1. (001)-oriented Ta<sub>5</sub>Ru<sub>6</sub>Cu surface (space group Immm, orthorhombic), 19.7 Å thick film: r2SCAN+D3(BJ)+SOC (remark: doubtful: it includes the strain energy of another functional's geometry) surface energy 3.1 J m⁻²
2. AgF<sub>2</sub> (argentic fluoride) (space group I4/mcm, tetragonal), (100) surface, 8.3 Å thick film: r2SCAN+rVV10 surface energy 0.4 J m⁻²
3. (101)-oriented Y<sub>2</sub>Sc<sub>4</sub>Sn<sub>3</sub>O<sub>2</sub> surface (space group I4/mmm, tetragonal), 8.5 Å thick film: r2SCAN+D3(BJ) surface energy 1.4 J m⁻²
4. (001)-oriented Pd<sub>4</sub>P surface (space group I4<sub>1</sub>/a, tetragonal), 8.3 Å thick film: r2SCAN+SOC (remark: doubtful: it includes the strain energy of another functional's geometry) surface energy 1.6 J m⁻²